{"formula": "monoclinic GaAl(PO4)2", "sg": "C2", "xc": "DFT-r2SCAN", "highest polar longitudinal frequency [cm-1]": 1237}
{"formula": "monoclinic C6H3KN2O4", "sg": "Cc", "xc": "r²SCAN and r²SCAN+rVV10", "highest polar longitudinal frequency [cm-1]": 3210}
{"formula": "monoclinic CuAuSe2S2", "sg": "P21/m", "xc": "DFT-r2SCAN", "highest polar longitudinal frequency [cm-1]": 339}
{"formula": "monoclinic LaCu2O4", "sg": "C2/c", "xc": "r²SCAN and HSE06", "highest polar longitudinal frequency [cm-1]": 661}
{"formula": "triclinic NiMn2SnO6", "sg": "P1", "xc": "r²SCAN+U and HSE06", "highest polar longitudinal frequency [cm-1]": 722}
{"formula": "orthorhombic Cu3O2(AsO4)", "sg": "Cmc21", "xc": "r²SCAN and HSE06", "highest polar longitudinal frequency [cm-1]": 904}
{"formula": "BaMnO(BO3)", "sg": "Pnma", "xc": "r²SCAN+U and HSE06", "highest polar longitudinal frequency [cm-1]": 1335}
{"formula": "rhombohedral GaMoF6", "sg": "R-3", "xc": "r²SCAN+U and HSE06", "highest polar longitudinal frequency [cm-1]": 648}
{"formula": "cubic ZnMnCr4S8", "sg": "F-43m", "xc": "r²SCAN and HSE06", "highest polar longitudinal frequency [cm-1]": 395}
{"formula": "LiYMo2O8", "sg": "P-1", "xc": "DFT-r2SCAN", "highest polar longitudinal frequency [cm-1]": 991}
{"formula": "monoclinic Ba3WO6", "sg": "P21/c", "xc": "DFT-r2SCAN", "highest polar longitudinal frequency [cm-1]": 666}
{"formula": "hexagonal K5CuAs2", "sg": "P63/mmc", "xc": "r²SCAN and r²SCAN+rVV10", "remark": "has imaginary modes", "highest polar longitudinal frequency [cm-1]": 287}
{"formula": "HgBeTe2", "sg": "I-42d", "xc": "r²SCAN and r²SCAN+rVV10", "highest polar longitudinal frequency [cm-1]": 450}
{"formula": "monoclinic BaMoN3", "sg": "C2/m", "xc": "DFT-r2SCAN", "highest polar longitudinal frequency [cm-1]": 950}
{"formula": "orthorhombic MgCd2S3", "sg": "Imm2", "xc": "DFT-r2SCAN", "highest polar longitudinal frequency [cm-1]": 376}
{"formula": "BaCaSn2O6", "sg": "Pmn21", "xc": "DFT-r2SCAN", "highest polar longitudinal frequency [cm-1]": 743}
{"formula": "monoclinic Ca2SnVO6", "sg": "P21/c", "xc": "r²SCAN+U and HSE06", "highest polar longitudinal frequency [cm-1]": 771}
{"formula": "triclinic AgC3O2N4H3", "sg": "P-1", "xc": "r²SCAN and r²SCAN+rVV10", "highest polar longitudinal frequency [cm-1]": 3220}
{"formula": "orthorhombic Ba2MgBiAs", "sg": "Cmc21", "xc": "r²SCAN and r²SCAN+rVV10", "highest polar longitudinal frequency [cm-1]": 245}
{"formula": "MnAl2Te4", "sg": "I-42m", "xc": "r²SCAN+rVV10 and PBEsol+U", "highest polar longitudinal frequency [cm-1]": 370}
{"formula": "K6CdTe4", "sg": "P63mc", "xc": "r²SCAN and r²SCAN+rVV10", "highest polar longitudinal frequency [cm-1]": 166}
{"formula": "rhombohedral VFe4AlSi2", "sg": "R-3m", "xc": "DFT-r2SCAN", "highest polar longitudinal frequency [cm-1]": 455}
{"formula": "tetragonal MgMnSe2", "sg": "P-4m2", "xc": "r²SCAN+rVV10 and HSE06", "highest polar longitudinal frequency [cm-1]": 340}
{"formula": "Bi2S6O21", "sg": "P-1", "xc": "DFT-r2SCAN", "highest polar longitudinal frequency [cm-1]": 1406}
{"formula": "rhombohedral Cu3NbTe3S", "sg": "R3m", "xc": "r²SCAN and r²SCAN+rVV10", "highest polar longitudinal frequency [cm-1]": 413}
{"formula": "monoclinic Cu2GaAlSe2S2", "sg": "C2", "xc": "DFT-r2SCAN", "highest polar longitudinal frequency [cm-1]": 441}
{"formula": "Ba3SiS5", "sg": "I4/mcm", "xc": "r²SCAN and r²SCAN+rVV10", "highest polar longitudinal frequency [cm-1]": 576}
{"formula": "tetragonal ZnInAlS4", "sg": "I-4", "xc": "DFT-r2SCAN", "highest polar longitudinal frequency [cm-1]": 485}
{"formula": "triclinic AuV2O6", "sg": "P-1", "xc": "r²SCAN+U and HSE06", "highest polar longitudinal frequency [cm-1]": 952}
{"formula": "trigonal CoGeTeO6", "sg": "P-31c", "xc": "r²SCAN+U and HSE06", "highest polar longitudinal frequency [cm-1]": 752}
{"formula": "monoclinic La4N2Se3", "sg": "C2/c", "xc": "r²SCAN and r²SCAN+rVV10", "highest polar longitudinal frequency [cm-1]": 532}
{"formula": "tetragonal Ag5(PO4)Te", "sg": "P4/nmm", "xc": "DFT-r2SCAN", "highest polar longitudinal frequency [cm-1]": 1017}